non-crystalline InGaZnO4, Zn atom (neighbours O at 1.96, 1.96 and 1.99 Å; H at 1.60 Å; nearest metal Ga at 2.91 Å; 1.6 Å from the defect) at an O vacancy holding two H (charge 0; as two H on metals; the missing O was bonded to 3 In and 1 Zn; nearest metals Zn at 1.9 Å, In at 2.2 Å, In at 2.2 Å, In at 2.3 Å and Zn at 3.0 Å) by HSE06 ΔSCF on r2SCAN geometries (remark: not checked against measurements; a learned potential made the glass) => Zn 2p core-level binding energy shift relative to the Zn average in the defect-free film 0.43 eV
amorphous oxide of In and Zn in the atomic ratio 1:3, Zn atom (neighbours O at 2.00, 2.02, 2.12 and 2.39 Å; H at 1.62 Å; nearest metal Zn at 2.81 Å; 1.62 Å from the defect) at an O vacancy holding two H (charge 0; as two H on metals; the missing O was bonded to 1 In and 3 Zn; nearest metals Zn at 2.1 Å, Zn at 2.1 Å, Zn at 2.3 Å, In at 2.3 Å and Zn at 3.2 Å) by r2SCAN ΔSCF (remark: not checked against measurements; a learned potential made the glass) => Zn 2p core-level binding energy shift relative to the Zn average in the defect-free film 0.33 eV
amorphous In-Ga-Zn-O (In:Ga:Zn = 2:1:1), Zn atom (neighbours O at 1.94, 2.01 and 2.03 Å; H at 1.67 Å; nearest metal In at 2.95 Å; 1.67 Å from the defect) at interstitial H (charge -1; as H on metal; nearest metals Zn at 1.7 Å, In at 2.0 Å, Ga at 2.7 Å, In at 3.2 Å and In at 3.3 Å) by HSE06 ΔSCF on r2SCAN geometries (remark: not checked against measurements; a learned potential made the glass; usually not the lowest form at this charge; without the cell's charged background, about 0.2 eV higher per unit of positive charge) => Zn 2p core-level binding energy shift relative to the Zn average in the defect-free film -0.15 eV